Computed values

r2SCAN+rVV10 gives Ba2ScSnSe5 in Cmc2_1 a volume of 28.9 Å^3/atom.